Crystal  Space group  Case  Theory  Remark  Result
ordered SnS0.5Se0.5  R-3m  -  TPSS  -  theoretical occupied-unoccupied gap 0.064 eV
Al3PAsSb  P3m1  Al_{Sb}[0], cell size N_atoms = 24  PBEsol+D3  -  theoretical occupied-unoccupied gap 0.000 eV
Ge4Si3  Cm  V_{Ge}[0] (site 6 of 8), cell size N_atoms = 42  LDA  -  theoretical occupied-unoccupied gap 0.000 eV
PdPtS2  Pmm2  Bi_{Pd} (site 2 of 3), 1 of 6 replaced  PBE  -  theoretical occupied-unoccupied gap 0.000 eV
LiCoF4  P21/c  -  PBE  not the ground state; doubtful  theoretical occupied-unoccupied gap 0.231 eV
SnSb2S2Te2  R3m  Sb_{Te}[0] (3-fold site), cell size N_atoms = 28  revTPSS  -  theoretical occupied-unoccupied gap 0.000 eV
Si5C3  P-43m  C_{Si}[0] (next to 4 Si), cell size N_atoms = 32  PBEsol  -  theoretical occupied-unoccupied gap 0.000 eV
Al6O  R-3m  -  HSE06  -  theoretical occupied-unoccupied gap 0.000 eV
In4GaP2As3  R3m  Te_{P} (next to 4 In), 25% Te doping  PBE  -  theoretical occupied-unoccupied gap 0.000 eV
RuNiGe2  Pmn21  -  r2SCAN  -  theoretical occupied-unoccupied gap 0.000 eV
BiSb3Te6  Cm  neutral Te vacancy (site 5 of 6), 30-atom cell  PBE+D3(BJ)  -  theoretical occupied-unoccupied gap 0.146 eV
CuInO2  P63/mmc  Sn_{In}, -3.6% equibiaxial strain parallel to (0001), Sn doping level 12.5%  vdW-DF-C09  -  theoretical occupied-unoccupied gap 0.000 eV
HgZnSSe  R3m  at a (0001) biaxial strain of +3%, indices referred to the ordered structure's axes  PBEsol  -  theoretical occupied-unoccupied gap 0.000 eV
KCdSb  P4/nmm  V_{K}[0], cell size N_atoms = 24  r2SCAN  -  theoretical occupied-unoccupied gap 0.000 eV
ordered InP0.5Sb0.5  P-4m2  V_{P}[0], cell size N_atoms = 32  PBE+D3(BJ)  -  theoretical occupied-unoccupied gap 0.000 eV
InGa3B2P6  P3m1  -  PBE  -  theoretical occupied-unoccupied gap 0.190 eV
Ga2AlNAs2  Pm  V_{Al}[0] (next to 4 As), cell size N_atoms = 24  r2SCAN  -  theoretical occupied-unoccupied gap 0.000 eV
InGaAsSb  R3m  Sb_{As}[0], cell size N_atoms = 28  PBE  -  theoretical occupied-unoccupied gap 0.000 eV
HfZrTi2O8  C222  V_{Ti}[0], cell size N_atoms = 36  HSE06  -  theoretical occupied-unoccupied gap 2.609 eV; net magnetic moment of the simulation cell (spin only) 2 μ_B; maximum site-projected spin moment 0.571 μ_B
Mo2SeTe3  P3m1  Bi substituting for Mo (next to 6 Te), under -2.25% of biaxial strain in the (0001) plane, 1 in 8  HSE06  doubtful: the moment doesn't fit the electron count, so bands are partly filled on this k-mesh  theoretical occupied-unoccupied gap 0.000 eV; net magnetic moment of the simulation cell (spin only) 2 μ_B; maximum site-projected spin moment 0.457 μ_B
K2PdCl4  P4/mmm  -  HSE06@PBE  -  theoretical occupied-unoccupied gap 2.988 eV
WTe2  -  W_{Te}[0] in a sheet, cell size N_atoms = 36  HSE06  doubtful: the step to a band edge, which was taken from another method's bands, may not hold here  theoretical occupied-unoccupied gap 0.337 eV
ordered Ge0.25Si0.75  Fmm2  -  PBEsol  -  theoretical occupied-unoccupied gap 0.028 eV
ordered Si0.5Sn0.25Ge0.25  P-4m2  Bi_{Ge}, 1 of 8 replaced  PBEsol  -  theoretical occupied-unoccupied gap 0.000 eV
WMoS4  -  Ga substituting for W in a sheet, 25% Ga  HSE06  -  theoretical occupied-unoccupied gap 0.652 eV; maximum site-projected spin moment 0.455 μ_B
ordered W0.5Mo0.5Se2  P-3m1  Bi_{W}, 16.7% Bi doping  PBE+rVV10L  -  theoretical occupied-unoccupied gap 0.000 eV
SrSi2  P4132  Ba substituting for Sr, 25% Ba  PBEsol  -  theoretical occupied-unoccupied gap 0.000 eV
In4GaP3As2  Cm  -  PBEsol  -  theoretical occupied-unoccupied gap 0.000 eV
Na4PBr  R-3m  S_{Br}, 1 of 4 replaced  PBE0  -  theoretical occupied-unoccupied gap 0.000 eV
BaZrO3  P63/mmc  N substituting for O (6-fold site), 1 in 18  PBE0+D3(BJ)  -  theoretical occupied-unoccupied gap 1.984 eV; net magnetic moment of the simulation cell (spin only) 1 μ_B; maximum site-projected spin moment 0.668 μ_B
InAlGa2As3Sb  P1  -  PBE+D3(BJ)  -  theoretical occupied-unoccupied gap 0.000 eV
Ga5AlSb6  P3m1  -  vdW-DF2  -  theoretical occupied-unoccupied gap 0.000 eV